[r2SCAN+rVV10] tetragonal (P42/nmc) ZrO2 with Sr on 6.25% of the cation sites and W on 6.25% of the cation sites, stress-free, one quasi-random Zr28Sr2W2O64 cell (remark: this method missed its lab check): energy relative to the polar Pca21 phase = -20.5 meV per formula unit
[HSE06 on r2SCAN+rVV10 geometries] wurtzite-type ZnO containing Al at 12.5% of cation sites and charge-balancing cation vacancies at 6.25% of cation sites, unstressed, disorder represented by a single Zn₃₉Al₆O₄₈ quasirandom cell (remark: this method missed its lab check): computed band gap (counting any defect levels) = 2.6 eV
[DD-PBE0 on r2SCAN geometries] an extra Na atom in amorphous HfO2, charge +1, mean over cells (remark: not checked against measurements; a learned potential made the glass; a lower path may be missing): barrier to migrate 10 Å from its lowest site = 2.76 eV
[collision-limit rate theory on PW6B95-D3(BJ)//ωB97X-D3(BJ)] gas-phase proton-transfer reaction Al(CH₃)₂Cl + CH₃CH₂OH → Al(CH₃CH₂O)(CH₃)₂ + HCl (remark: the same calculation in ωB97M-V missed its lab check on rates; no saddle was found, and the real rate may be far lower): log10 of an upper bound on the rate constant in cm³ molecule⁻¹ s⁻¹ (100 °C, high-pressure limit) = -14.4, log10 of an upper bound on the rate constant in cm³ molecule⁻¹ s⁻¹ (200 °C, high-pressure limit) = -13.6, log10 of an upper bound on the rate constant in cm³ molecule⁻¹ s⁻¹ (300 °C, high-pressure limit) = -13.0, log10 of an upper bound on the rate constant in cm³ molecule⁻¹ s⁻¹ (400 °C, high-pressure limit) = -12.6
[r2SCAN+rVV10 on rescaled rev-vdW-DF2 geometries] substitutional Rh at the Co site 0.1 Å below the Co/Si-terminated CoSi(100) surface (remark: the same calculation in rev-vdW-DF2 missed its lab check on pure metals; the slab may have a lower magnetic state): segregation energy (from the like site 4.3 Å deep, negative if this site is favored) = -0.82 eV
[TASK] P vacancy-F complex in the near-interface region of coherent In₀.₅Ga₀.₅As on (001) InP, at a depth of 2.3 Å in the InP from interface 1 (remark: one site in one model; a metastable level in HSE06; the same calculation in HSE06 missed its lab check): transition level above valence band of In0.5Ga0.5As (+2/+1) = 0.48 eV
[HSE06 (relaxed in HSE06)] O interstitial in low-density amorphous InGaZnO₄ (5.53 g/cm³), site whose relaxed q = 0 state is a peroxy group, bonds in Å: first O to Ga 1.87 and Zn 1.95, second O to Zn 1.96 and 2.19 (remark: a learned potential made the glass; not checked against measurements, and a related check on crystals missed; the RPA puts such levels lower in energy; one site in one model; includes a lasting rearrangement of the glass; the glass itself moved as HSE06 relaxed it): transition level below conduction band (0/-2) = 1.59 eV
[DFT (r2SCAN)] hexagonal lanthanum sesquioxide, Si_La-V_O complex, charge +1, on the O site with 4 La at 2.37 to 2.45 Å, atom: Si with 3 O at 1.71 to 1.74 Å, part of the defect: Bader charge of Si (ground state) = 1.77 e
[ωB97M-V/SMD//B3LYP-D4] the aqueous cleavage of the Si-Si bond of SiH2F-SiH3 (a cluster model of silicon) by acid hydrolysis with H3O⁺, 3 further explicit waters, etchant at 1 mol/L, associative path (remark: this method missed its lab check; no saddle was found, so a constrained structure stands in for it; probably too high, as the hydronium must stay beside the bond): electronic energy of the first transition state relative to the separated reactants (Si-O forms) = -3.7 kJ/mol
[HSE06 ΔSCF on r2SCAN+rVV10 geometries] fluorinated anatase TiO₂(101), with 5.2 terminal F and 5.2 bridging F per nm², O atom (bonded to H and C, and to Ti of the surface; donating an H bond to F) of intact adsorbed MeOH, adsorbate coverage of 0.86 per nm² (remark: its lab check passed, but had no case like this): core-level O 1s binding energy (from the vacuum level of the adsorbate-free surface, calibrated to one measured line) = 540.01 eV, core-level O 1s binding-energy shift (relative to the substrate's own line) = 2.47 eV
[LC-ωPBE-D3(BJ)/SMD//B3LYP-D4] the aqueous cleavage of the Hf-O bond of Hf(OH)3-OY(OH)2(H2O) (a cluster model of doped or mixed HfO2) by OH⁻, 3 further explicit waters, etchant at 1 mol/L, hydrolysis (remark: this method missed its lab check; includes the metal's uptake of water; the metal may hold too few waters; forms with a further bridge, which can be much lower, were left out): Gibbs energy of the reactant complex relative to the separated reactants (25 °C) = -128.9 kJ/mol, Gibbs energy of the transition state relative to the separated reactants (Hf-O breaks, 25 °C) = -65.1 kJ/mol, Gibbs energy of the product complex relative to the separated reactants (25 °C) = -92.5 kJ/mol
[r2SCAN+rVV10 on r2SCAN geometries] AlN (space group P63mc), cleavage through a sheet of S on N sites in the (10-10) plane, wurtzite structure, 1.62 S per nm² or 1 per 4 primitive cells of the plane, neutral cell, cut between atomic planes 1.79 Å apart, with Al and N outermost on both sides (remark: not checked against measurements; may depend on the slab's thickness): change in the relaxed work of separation per S atom (its segregation energy from the crystal to the new surface, negative if it embrittles) = -4.29 eV, relative change in the relaxed work of separation (from the pure crystal's) = -21.2 %, relaxed work of separation (both faces together) = 4.13 J/m²
[LAK on r2SCAN+rVV10 geometries] 2H-stacked WSe₂ (P63/mmc) in which phosphorus substitutes for 1% of the selenium atoms (impurity density 3.2×10²⁰ cm⁻³), bulk layered material, ordered neutral dopants, lattice constants fixed at pristine r2SCAN+rVV10 values, SOC neglected (remark: the same calculation in HSE06 missed its lab check; the mass is rough, as the band is strongly mixed; the sampled k-points may miss some valleys): optical effective mass of the holes = 0.913 m_e, unscreened plasma energy = 0.698 eV
[HSE06 on r2SCAN geometries] amorphous 2:3:1 indium-gallium-zinc oxide, O atom (neighbours Ga at 1.84 Å (which has 4 O), In at 2.02 Å (4 O), In at 2.08 Å (5 O); 2.44 Å from the defect) at an O vacancy holding one H (charge +1; as H on metal; the missing O was bonded to 3 In and 1 Ga; nearest metals In at 2.3 Å, In at 2.4 Å, Ga at 2.4 Å, In at 2.5 Å and Ga at 2.8 Å) (remark: such values missed their lab check; a learned potential made the glass): quadrupole coupling C_Q of ¹⁷O = 5.32 MHz, field-gradient asymmetry η = 0.22
[PBE0-D3(BJ)/SMD//B3LYP-D4] the aqueous cleavage of the Ge-O bond of Ge(OH)3-OGe(OH)3 (a cluster model of GeO2) by acid hydrolysis with H3O⁺, 6 further explicit waters, etchant at 1 mol/L, associative path (remark: this method missed its lab check; probably too high, as the hydronium must stay beside the bond): Gibbs energy barrier at 25 °C (largest rise from the reactants or any minimum reached first) = 41.9 kJ/mol, log10 of the Eyring rate per bond in s⁻¹ (25 °C, 1 mol/L of etchant) = 5.5
[PW6B95-D3(BJ)//ωB97X-D3(BJ)] gas-phase proton-transfer reaction Ir(CH₃O)F₅ + CH₃OH → Ir(CH₃O)₂F₄ + HF (remark: the same calculation in ωB97M-V missed its lab check on activation energies; one step's saddle wasn't found in DFT; strong spin-orbit coupling is left out): transition-state enthalpy at 298 K (relative to the separated reactants, quartet path, step 2 of 2) = 66.7 kJ/mol
[optB86b-vdW on r2SCAN geometries] platinum dialuminide (space group No. 225), Si_Pt, element-rich limits at μ_i = μ_i(pure element) or where a vacancy formation energy reaches zero, other compounds neglected (remark: not checked against measurements): solution energy (Pt-rich, Si from bulk Si) = 1.98 eV, solution energy (Al-rich, Si from bulk Si) = -0.68 eV
[DFT (r2SCAN)] amorphous GaZnO_x (Ga/Zn = 5/1), Ga atom (bonded to 4 O; 3.57 Å from the defect) at an O vacancy (charge +2; the missing O was bonded to 3 Ga; nearest metals Ga at 1.8 Å, Ga at 1.9 Å, Ga at 2.6 Å, Ga at 3.2 Å and Ga at 3.3 Å) (remark: such values missed their lab check; a learned potential made the glass; includes a lasting rearrangement of the glass): quadrupole coupling C_Q of ⁷¹Ga = 18.6 MHz, field-gradient asymmetry η = 0.23
[PBEsol on r2SCAN geometries] single Co atom inserted into an amorphous SiCN:H network with 21 at.% H, charge state +1, E_F at midgap, averaged over the lowest-energy site of each cell (remark: not checked against measurements; the glass is a bond-switching model; the guest binds to a flaw of the glass in some cells; the glass settled further in some cells; this method may prefer other sites): solution energy (against bulk Co) = 1.13 eV, solution energy (against a free Co atom) = -4.69 eV
[DFT (r2SCAN)] cubic SrTiO₃ (Pm-3m) with H/(H+O) = 2.08% (1.0×10²¹ cm⁻³), periodic dopants in the neutral charge state, lattice vectors of the r2SCAN-relaxed undoped host, spin-orbit effects omitted (remark: the same calculation in HSE06 missed its lab check): Fermi level above the valence band edge = 2.578 eV, optical effective mass of the electrons = 0.775 m_e, unscreened plasma energy = 1.37 eV
[optB88-vdW//rev-vdW-DF2] elementary step SiF₃CH₃* → CH₃* + SiF₃* over (Ni,Si)-terminated NiSi(010) indexed with b < a < c (remark: the same calculation in rev-vdW-DF2 missed its lab check; only an estimate, as no saddle converged): activation barrier from the adsorbed reactant = 1.04 eV, energy of the transition state relative to the gas-phase reactant = 0.68 eV
[B3LYP-D4/C-PCM with no outer waters] aqueous [Hf(C₂H₃NO₂)(OH)₄]²⁻ ion, distorted octahedral, singlet, ligand bound by 1 O on N and 1 carbonyl O; ligand, in any protonation state: acetohydroxamate: bond length from Hf to the ligand's O on N = 2.122 Å, bond length from Hf to the ligand's carbonyl O = 2.194 Å, shortest bond length from Hf to hydroxide = 2.076 Å, longest bond length from Hf to hydroxide = 2.112 Å
[rev-vdW-DF2//r2SCAN+rVV10] H-saturated Ge(111) (one H bonded to each top Ge atom) after 4.8 H per nm² has been adsorbed, removal of one surface atom as GeH2(g), 1.25 nm² supercell (remark: not checked against measurements; a rebuilt layer, which a real surface needn't reach; an upper bound): removal energy (at the easiest site found, with any ligands taken from the surface) = 2.11 eV
[RPBE on rescaled rev-vdW-DF2 geometries] Zr substituting for one Ti atom 0.2 Å below the (100) surface of TiN (remark: the same calculation in rev-vdW-DF2 missed its lab check on pure metals): substitution energy (Zr taken from solid Zr, Ti returned to solid Ti) = -0.12 eV, segregation energy (from the like site 4.2 Å deep, negative if this site is favored) = -0.56 eV